DFT results

SiO2(101) (α-cristobalite, single SiOH: 4.9 nm⁻²), C atom (in C5H14OSbSeSi; bonded to 3 H and C) of the adsorbed product of the step O-Sb(OEt)2* + Se(SiMe3)2 → O-Sb(OEt)(Se(SiMe3))* + SiMe3(OEt) (earlier: Sb(OEt)3 binds at O-H and loses OEt as EtOH), θ = 0.61 nm⁻²
functional: PBEsol ΔSCF on r²SCAN+rVV10 geometries
remark: not checked against measurements; the product may have lower forms; less sure, as electrons probably drifted into a level that the hole pulls down
core-level C 1s binding-energy shift (relative to C bonded to 3 H and C in gaseous Sb(OEt)3): -0.20 eV